Calculated properties

Task: estimate the DFT (r2SCAN) result for orthorhombic NbPd₆Ag (Cmmm).
Answer: shear modulus 63 GPa and Young's modulus 169 GPa

Q: What does DFT (r2SCAN) give for monoclinic AuTa₃O₈ (P2₁/c)?
A: The shear modulus is 51 GPa and the Young's modulus is 130 GPa.